Calculations on a neutral Si vacancy in CaCu2SiS4 [I-42m] (32-atom cell) with r2SCAN yield a computed largest spacing between adjacent energy levels near the Fermi level of 1.888 eV and a computed energy of the lowest unoccupied state relative to the highest occupied state of 0.000 eV.
Calculations on a (101)-oriented Ru5Nb2Ti3 surface [P4/mmm] (film thickness 12.0 Å) with PET-OMat-S (machine-learned potential) yield a γ_surf of 2.55 J m-2.
Calculations on a Ge-for-Sn substitution (Ge_Sn) in SnMo3S6Se2 [P3m1] (1 in every 4 substituted) with r2SCAN+rVV10 yield a substitution energy E_sub of 0.20 eV.
With PBEsol, we obtain for a (10-10)-oriented Ga5IrSc3 surface [P-62m] (film thickness 11.4 Å) a density of electronic states g(E) within roughly 0.2 eV on either side of the Fermi level of 0.664 states/eV per atom.
Calculations on In3CoY8 [P63mc] with r2SCAN+rVV10 yield a computed energy of the lowest unoccupied state relative to the highest occupied state of 0.000 eV.
With r2SCAN, we obtain for SnSO [Imma] an average nearest-neighbor distance around O (CN = 3) of 2.138 angstrom.
Calculations on W2Nb [Cmmm] with SOGGA yield a density of electronic states g(E) within roughly 0.2 eV on either side of the Fermi level of 0.438 states/eV per atom.
Calculations on a (010)-oriented Sn5Se6 surface [C2/m] (film thickness 12.3 Å) with PBEsol yield a WF of 4.56 eV.
Calculations on Ni5Pd4 [I4/mmm] with HSE06 (remark: doubtful: it includes the strain energy of another functional's geometry) yield a heat of formation of -0.16 eV per atom.
Calculations on Sc3LaO6 [R3] with PBEsol yield a heat of formation of -3.58 eV per atom.
With EAM (force field), we obtain for Mo6WTa5 [Immm] a minimum optical phonon frequency ω_min at the Γ point (imaginary modes negative) of 88.93 cm-1.
Calculations on a (010)-oriented Cd2MgSSe2 surface [Imm2] (film thickness 12.6 Å) with HSE06 yield an EA of 4.02 eV.
Calculations on a Ga-for-Zn substitution (Ga_Zn) in ZnRh9W2 [P4/mmm] (1 in every 4 substituted) with r2SCAN yield a density of electronic states g(E) within roughly 0.4 eV on either side of the Fermi level of 0.693 states/eV per atom.
Calculations on L12 Cu3Pd with r2SCAN yield a computed band gap Eg of 0.00 eV. Experiment gives Cu3Pd (Fm-3m) a band gap of 0 eV (a metal, no gap).
With PBEsol, we obtain for LiZn2GaS4 [I-42m] a computed largest spacing between adjacent energy levels near the Fermi level of 2.485 eV and a computed energy of the lowest unoccupied state relative to the highest occupied state of 2.485 eV.
With HISS, we obtain for a (110)-oriented ZnLa2Mg surface [P4/mmm] (film thickness 8.0 Å) a computed band gap Eg of 0.00 eV.
Calculations on AuRhBa2N [P4/mmm] with r2SCAN yield a lattice parameter a of 5.737 angstrom, a lattice parameter c of 3.792 angstrom, a ρ_calc of 7.830 g/cm3, a mean nearest-neighbour distance of 2.594 angstrom and an average nearest-neighbor distance around Au (CN = 8) of 3.439 angstrom.
Calculations on a (11-20)-oriented SrAs surface [P-6m2] (film thickness 14.4 Å) with HLE17 yield a computed band gap Eg of 0.19 eV.
With r2SCAN-L, we obtain for Sn6Se3S2 [C2/m] (remark: doubtful: it includes the strain energy of another functional's geometry) a formation energy referenced to the C2/m phases of Sn6S5 and Sn6Se5 of -5.295 meV per atom.
Calculations on Hg5ZnNi8Ge2 [Amm2] with r2SCAN (remark: doubtful: the cell and its end members may not have kept one structure) yield a formation energy referenced to the I4/mmm phases of Ni4Zn3Ge and Ni4Hg3Ge of 32.45 meV per atom.
With PET-OMat-S (machine-learned potential), we obtain for SnPb2STe2 [P3m1] a minimum optical phonon frequency ω_min at the Γ point (imaginary modes negative) of 19.17 cm-1.
With HSE06, we obtain for a Ba-for-Sr substitution (Ba_Sr) in SrNa2O2 [P-3m1] (1 in every 6 substituted) a substitution energy E_sub of 0.46 eV.
With r2SCAN, we obtain for a (110)-oriented rocksalt BiPu surface (film thickness 6.7 Å) (remark: not the ground state; doubtful: the cell isn't fully relaxed) a computed band gap Eg of 0.00 eV.
With HSE06, we obtain for a Bi-for-Te substitution (Bi_Te) (6-fold site) in K2Te3 [Pnma] (1 in every 24 substituted) a substitution energy E_sub of 0.39 eV.
With PBEsol, we obtain for Sb substituting for As (next to 1 As) in InAlAs2 [Amm2] (1 in 18) a substitution energy E_sub of 0.10 eV.
With PBEsol, we obtain for the (110) surface of Sr3PbTe4 [P4/mmm] (9.8 Å film) an EA of 3.14 eV.
Calculations on a (11-20)-oriented NiNaO6I surface [P312] (film thickness 7.4 Å) with EV93 yield a magnetic moment of 0.15 μB/atom.
Calculations on a N-for-O substitution (N_O) in ZnBe2BaB2O6F2 [P-3] (doped with 16.7% nitrogen) with N12 yield a computed energy of the lowest unoccupied state relative to the highest occupied state of 1.284 eV.
Calculations on a neutral Sb vacancy (site 1 of 4) in In5Al2Sb7 [Imm2] (28-atom cell) with HSE06 yield a computed energy of the lowest unoccupied state relative to the highest occupied state of 0.000 eV.
Calculations on Ir5V2Nb [Amm2] with HSE06 yield a density of electronic states g(E) within roughly 0.4 eV on either side of the Fermi level of 0.511 states/eV per atom and a formation energy referenced to the Amm2 phases of V3Ir5 and Nb3Ir5 of 3.033 meV per atom.
With PBEsol+U, we obtain for SnCoF6 [R-3] a maximum local spin moment of 2.798 μ_B.
With AM05, we obtain for a Te-for-S substitution (Te_S) (next to 1 Cu, 2 In and 1 Sn) in SnInCuS4 thiospinel [Imma] (1 in every 16 substituted) a computed energy of the lowest unoccupied state relative to the highest occupied state of 0.154 eV.